Calculated properties

methylated a-SiO2 slab modeling SiOCH, bearing 2.8 Si-CH3 groups and 1.4 OH groups per nm², MoF6 adsorbed, in-plane cell area 1.45 nm² | transition-state theory on rev-vdW-DF2//r2SCAN+rVV10 (remark: not checked against measurements; one patch of a glass that a learned potential made; the slab may have a lower form) | Arrhenius activation energy of molecular desorption at 250 °C: 0.28 eV | base-10 logarithm of the rate constant for desorption of the intact molecule in s⁻¹ at 150 °C: 12.1 | base-10 logarithm of the rate constant for desorption of the intact molecule in s⁻¹ at 250 °C: 12.8
β-Si3N4(0001) with 6.0 OH/nm² and 6.0 NH/nm², tetrakis(dimethylamido)hafnium adsorbed on a full inhibitor layer of bis(dimethylamino)dimethylsilane (bound by SiMe2(NMe2)2 + H* → SiC4H12N* + C2H7N; 2.0 per nm²), less one molecule per cell,, in-plane cell area 1.50 nm² | transition-state theory on HSE06-D3(BJ)//r2SCAN+rVV10 (remark: not checked against measurements; the slab has a lower form; with estimated vibrations) | Arrhenius activation energy of molecular desorption at 250 °C: 1.10 eV | base-10 logarithm of the rate constant for desorption of the intact molecule in s⁻¹ at 150 °C: 6.0 | base-10 logarithm of the rate constant for desorption of the intact molecule in s⁻¹ at 250 °C: 8.5 | base-10 logarithm of the rate constant for desorption of the intact molecule in s⁻¹ at 350 °C: 10.2